Computed values

Q: What does HSE06 give for an O vacancy near the interface of SiO2 on Si(001) (model 3) (4.2 Å into the amorphous SiO2 from interface 1, at a site bonded to 2 Si) (remark: one site in one model; one charge is only metastable; this method missed its lab check; includes rebonding)?
A: The configuration coordinate displacement ΔQ for the +2/0 transition is 10.9 amu^½ Å.

Q: What does HSE06 give for an O vacancy near the interface of HfO2/SiO2 on Si(001) (model 2) (0.6 Å into the amorphous SiO2 from interface 3, the second interface of SiO2 with HfO2, at a site bonded to 1 Hf + 1 Si) (remark: one site in one model; one charge is only metastable; this method missed its lab check; includes rebonding)?
A: The configuration coordinate displacement ΔQ for the +1/0 transition is 8.1 amu^½ Å.

Task: estimate the HISS result for a B–Mg defect pair (B(Si)–Mg(Si)) in 4H-SiC (on the quasi-cubic site of Si and the quasi-cubic site of Si, net spin 3 μB at charge 0 and 2 μB at charge -1, in a metastable form at charge -1) (remark: the spin is unsure).
Answer: configuration coordinate displacement ΔQ for the 0/-1 transition 0.86 amu^½ Å and maximum ionic displacement between the 0 and -1 charge states 0.07 Å

Task: estimate the HISS result for a Sn–vacancy defect pair (Sn(Ga)–v(O)) in β-Ga₂O₃ (on the Ga site with 4 O neighbours at a mean 1.84 Å and the O site with 3 Ga neighbours at a mean 1.91 Å, net spin 1 μB at charge +2 and 0 μB at charge +1, in a metastable form at charge +2) (remark: one charge is never the lowest (negative U); the pair isn't bound at some charges).
Answer: configuration coordinate displacement ΔQ for the +2/+1 transition 3.43 amu^½ Å and maximum ionic displacement between the +2 and +1 charge states 0.25 Å

Q: What does r²SCAN give for C on O's site next to a vacancy of O in alpha-quartz SiO2 [P3221] (net spin 1 μB at charge -1 and 0 μB at charge -2)?
A: The configuration coordinate displacement ΔQ for the -1/-2 transition is 2.18 amu^½ Å and the maximum ionic displacement between the -1 and -2 charge states is 0.29 Å.

Q: What does r²SCAN give for Co on Hf's site in HfSiO4 [I41/amd] (net spin 3 μB at charge -2 and 2 μB at charge -3)?
A: The configuration coordinate displacement ΔQ for the -2/-3 transition is 2.79 amu^½ Å and the maximum ionic displacement between the -2 and -3 charge states is 0.30 Å.

Task: estimate the HSE06 result for Na on the Al site (Na(Al)) in aluminum nitride AlN (net spin 3 μB at charge +1 and 2 μB at charge 0) (remark: the spin is unsure).
Answer: configuration coordinate displacement ΔQ for the +1/0 transition 1.20 amu^½ Å and maximum ionic displacement between the +1 and 0 charge states 0.10 Å

Q: What does DD-r²SCAN give for the Fe interstitial (Feᵢ) in α-Al₂O₃ [R-3c] (net spin 2 μB at charge +2 and 3 μB at charge +1, in a metastable form at charge +2) (remark: a lower electronic state was found)?
A: The configuration coordinate displacement ΔQ for the +2/+1 transition is 1.25 amu^½ Å and the maximum ionic displacement between the +2 and +1 charge states is 0.13 Å.